According to r2SCAN+U, a chemically disordered alloy of NiSb1.5Ta0.5O6 (P42/mnm) has an E_f of -1.9 eV atom⁻¹.
At the r²SCAN level, a cubic HoCu4Cd(1 1 0) slab (F-43m) (terminated by half a plane of Cu over HoCu2Cd) shows a surface energy γ of 1.6 J/m^2.
According to r2SCAN with HSE06 band edges, a Sb-on-F antisite in tetragonal SrMgSbF (P4/nmm) has a double donor level (2+/1+) above Ev of 0.63 eV, a double donor level (2+/1+) below Ec of 1.06 eV, a donor level (1+/0) above Ev of 0.71 eV, a donor level (1+/0) below Ec of 0.98 eV, an acceptor level (0/1-) above Ev of 1.48 eV and an acceptor level (0/1-) below Ec of 0.20 eV.
At the r2SCAN+rVV10 level, monoclinic Sr(SH)Cl (C2/m) shows a calculated minimum direct band gap of 4.44 eV.
According to r2SCAN+U, a rhombohedral SrMnF6(0001) slab (R-3) (terminated by half a plane of Sr over 3 F) has a surface energy γ of 0.5 J/m^2.
According to r2SCAN with HSE06 band edges, a F dopant on an O site in BGO (Bi4Ge3O12) (remark: further charges may be stable) has a transition level (1+/1-) above Ev of 3.12 eV and a transition level (1+/1-) below Ec of 1.84 eV.
At the r²SCAN level, a monoclinic Y7ScO12(1 1 0) slab (C2/c) (terminated by YO2 over Y2O2 and, on the other side, terminated by Y over Y2O3) shows an average surface energy of the two slab faces of 1.35 J/m^2, a filled surface-state position with respect to the VB maximum of 0.35 eV, a lowest empty surface level below the bottom of the conduction band of 0.80 eV and an isotropic part of the mean tensile surface stress of 0.4 N/m.
According to r2SCAN with HSE06 band edges, cubic ZnBe3Se4 (P-43m) has a p-type pinning energy E_pin(p) − E_VBM of -0.46 eV and an n-type doping limit below the CBM of 0.81 eV.
According to r2SCAN with HSE06 band edges, a F dopant on a S site in trigonal Hf2N2S (P-3m1) (Δμ at the growth limit of lowest defect ΔHf) has a formation energy with the Fermi level at midgap of 0.43 eV.
According to r2SCAN with HSE06 band edges, a Mo dopant on a Si site in sinoite (Si2ON2) (remark: further charges may be stable) has a zero-phonon line (ZPL) for electron capture at q = +1 of 4.08 eV, a relaxation energy for electron capture in charge state +1 of 0.81 eV, an avg. phonon energy (e⁻ capture at q = +1) of 104 meV, a lower bound on the HR factor for electron capture at charge +1 of 7.8, a classical electron capture barrier for charge state +1 of 3.27 eV and a photoluminescence peak energy for radiative recombination of a conduction-band electron with the defect in charge state +1 of 3.26 eV.
According to r2SCAN with HSE06 band edges, Li on Mg's site in Ca4MgSi2N6 (Fddd) (in the growth that favours it most) (remark: further charges may be stable) has a formation energy with the Fermi level at midgap of 0.17 eV.
According to r2SCAN with HSE06 band edges, the Ga vacancy in monoclinic Cu2Ga2Se3S (C2) (Δμ at the growth limit of lowest defect ΔHf) (remark: further charges may be stable) has a formation energy E_f of the defect with charge -1 for a Fermi level at the top of the valence band of 2.70 eV, a formation energy E_f of the defect with charge -2 for a Fermi level at the top of the valence band of 3.09 eV and a formation energy E_f of the defect with charge -3 for a Fermi level at the top of the valence band of 3.84 eV.
At the r2SCAN with HSE06 band edges level, a Mo dopant on a vanadium site in monoclinic K3VO3S (P21/m) (remark: further charges may be stable) shows a luminescence band width at 300 K for capture of a hole by the defect with charge 0 of 0.67 eV.
At the r²SCAN level, hexagonal MoNiP (P-62m) shows a closest Ni–P contact distance of 2.22 angstrom and a closest Mo–P contact distance of 2.41 angstrom.
At the r²SCAN level, a F dopant on an O site adjacent to a Ga dopant on a Hf site in monoclinic HfZrO4 (Pc) (atomically ordered alloy) shows a donor level (1+/0) above Ev of 0.03 eV.
According to r2SCAN with HSE06 band edges, a Hg-on-Mg antisite in orthorhombic Mg2HgS3 (Fdd2) (Wyckoff position 16b at (0.0, 0.17, 0.5), most favourable chemical potential limit for the defect) (remark: further charges may be stable) has a formation energy with the Fermi level at midgap of 0.09 eV.
According to HSE, a B dopant on a Ge site adjacent to a C dopant on a Si site in zincblende SiGe (atomically ordered alloy) (remark: B_Ge–C_Si(-1) can rearrange into a lower defect; C_Si(0) can rearrange into a lower defect) has a pair binding energy for (B_Ge–C_Si)¹⁻ formed from B_Ge¹⁻ + C_Si⁰ (energy released on pairing) of -0.62 eV.
At the r2SCAN+U level, a chemically disordered alloy of Bi2Fe0.5Al3.5O9 (Pbam) shows a mean nearest-neighbour Fe–O distance of 1.96 angstrom and a mean nearest-neighbour Al–O distance of 1.86 angstrom.
According to HSE, the (100) surface of CuInS2 (Pna21) (ending in CuInS over S, from the bulk band edges) has an ionization energy of 5.8 eV. Experiment gives CuInS2 (I-42d) an ionisation energy of 5.05 eV.
At the HSE level, an orthorhombic Ba2In5P5(1 0 2) slab (Pnma) (terminated by 2 In over 2 P, from the bulk band edges) shows an ionization energy of 3.6 eV.
At the r²SCAN level, orthorhombic ZrTi2N4 (Cmcm) shows an E_f of -1.7 eV atom⁻¹.
According to PBE0, S on O's site next to Sn on Hf's site in monoclinic HfO2 (P21/c) (remark: the host may rearrange around S_O–Sn_Hf(+6); S_O–Sn_Hf(+6) may not be converged; a level of S_O–Sn_Hf may be missing) has a transition level (6+/4+) above Ev of 1.30 eV.
According to r2SCAN+rVV10, a monoclinic Ti2Te3(1 0 -1) slab (P21/m) (terminated by Te over Te and TiTe) has a work function Φ of 4.7 eV.
According to r2SCAN with HSE06 band edges, a vanadium dopant on a Zn site in rhombohedral ZnInPS (R3m) has a donor level (1+/0) above Ev of 0.76 eV and a donor level (1+/0) below Ec of 0.94 eV.